Zn2MnBr8 (C2/m) by r2SCAN+U+rVV10 => electron density of states mass 4.0 m_e, effective density of conduction states at 300 K 2e+20 per cm³, distance to the next conduction band of its spin 0.19 eV, distance to the conduction bottom of the other spin 2.57 eV, hole mass 1.6 m_e, hole density of states mass 1.9 m_e
MgCrO4 (magnesium chromate) (C2/m) by DFT (r2SCAN) => mean Bader charge (Mg) 1.78 e, mean Bader charge (Cr) 2.23 e, mean Bader charge (O) -1.00 e